- tetragonal AgAlSe2 (110)/chalcopyrite MgGeAs2 (110) heterostructure: r²SCAN+rVV10 with dielectric-dependent hybrid r²SCAN band edges (remark: not checked against measurements) valence offset (film less substrate) -0.93 eV, conduction offset (film less substrate) 0.17 eV
- VB (111) with a Re (0001) overlayer: r²SCAN+rVV10 work of separation 5.39 J/m², work of adhesion (at most twice the metal's surface energy) 5.39 J/m², contact angle 47 degrees, spacing 1.69 Å
- orthorhombic PdSi (111) on a CaF2-type NiSi2 (111) substrate: r²SCAN+rVV10 work of separation 2.24 J/m², shortest distance across 2.28 Å, contact potential -0.12 eV
- Ta2Ni/AlGaN2 (10-10) Schottky contact: r²SCAN with HSE06 band edges (remark: this method failed its lab check) electron barrier 2.24 eV, hole barrier 1.94 eV
- arsenic replacing silicon at the interface between NiSi2(001) and Si(001), 1.69×10¹⁴ atoms/cm²: hybrid DFT (HSE06) (remark: the Fermi level reaches a band edge; an idealized interface; the same calculation in r2SCAN failed its lab check) shift of the electron barrier (doped less clean) -0.37 eV
- largely disordered Al3Be deposited on amorphous ZrO2, with 4.5 O/nm² at the interface: DFT (r2SCAN) (remark: a learned potential made the glass; this method failed its lab check) effective work function 3.723 eV
- β-Al1.25In0.5Ga0.25O3/β-Al0.25Ga1.75O3 heterojunction, pseudomorphic on β-Al0.25Ga1.75O3(010): a dielectric-dependent hybrid + SOC electron barrier from the first layer into the second -0.150 eV, calculated first layer's gap 5.615 eV, calculated second layer's gap 5.310 eV
- I-42d CaGeN2(110) on R-3c Al2O3(11-23): r²SCAN+rVV10 with HSE06 band edges valence offset (film less substrate) 1.85 eV, conduction offset (film less substrate) -2.34 eV